formula, space group, system, theory, remark, result
AlN, -, "substitutional Hf impurity at the Al site adjacent to a substitutional O impurity at the N site, charge +1, spin 1/2, about C1 symmetry, nucleus: N with 3 Al at 1.87 to 1.90 Å and 1 Hf at 2.10 Å, 2.1 Å from the atom with the most spin", DD-PBE0 on HSE06 geometries, -, ¹⁴N isotropic hyperfine coupling constant 13.4 MHz; axial part b of the ¹⁴N hyperfine interaction (A∥ = a_iso + 2b) 1.85 MHz; C_Q(¹⁴N) -0.80 MHz; Voronoi spin population of the atom 0.041 electrons
β-Si3N4, P63/m, "Nb on Si's site, charge 0, spin 1/2, about Cs symmetry, nucleus: N with 2 Si at 1.69 to 1.70 Å and 1 Nb at 1.95 Å, 1.95 Å from the atom with the most spin", HSE, -, ¹⁴N isotropic hyperfine coupling constant -4.67 MHz; axial part b of the ¹⁴N hyperfine interaction (A∥ = a_iso + 2b) 1.25 MHz; C_Q(¹⁴N) 0.98 MHz; asymmetry of the EFG tensor 0.50; Voronoi spin population of the atom 0.029 electrons; site-projected net spin of s character (PAW sphere) -0.002 electrons
wurtzite GaN, P63mc, "As on N's site next to Li on Ga's site, charge +1, spin 1/2, about C1 symmetry, nucleus: N with 1 Li at 1.89 Å and 3 Ga at 1.90 to 1.93 Å, 2.75 Å from the atom with the most spin", HSE, "a lower, rearranged state exists", ¹⁴N isotropic hyperfine coupling constant 25.9 MHz; axial part b of the ¹⁴N hyperfine interaction (A∥ = a_iso + 2b) 8.28 MHz; C_Q(¹⁴N) -1.13 MHz; asymmetry of the EFG tensor 0.41; Voronoi spin population of the atom 0.164 electrons; site-projected net spin of s character (PAW sphere) 0.011 electrons
sinoite (Si2N2O), -, "substitutional Ni impurity at the Si site, charge +1, spin 5/2, about C1 symmetry, nucleus: N with 2 Si at 1.75 Å and 1 Ni at 1.85 Å, 1.85 Å from the atom with the most spin", DD-PBE0 on HSE06 geometries, -, ¹⁴N isotropic hyperfine coupling constant 10.9 MHz; axial part b of the ¹⁴N hyperfine interaction (A∥ = a_iso + 2b) 5.91 MHz; C_Q(¹⁴N) 3.59 MHz; Voronoi spin population of the atom 0.775 electrons
h-BN, -, "B-site vacancy, at the measured lattice, charge 0, spin 1/2, about C2v symmetry, nucleus: N with 3 B at 1.45 to 1.46 Å, 4.42 Å from the atom with the most spin, mean of 2 alike", DD-PBE0 on HSE06 geometries, may be spin-contaminated, ¹⁴N isotropic hyperfine coupling constant -11.8 MHz; axial part b of the ¹⁴N hyperfine interaction (A∥ = a_iso + 2b) -2.46 MHz; C_Q(¹⁴N) 0.47 MHz; Voronoi spin population of the atom -0.039 electrons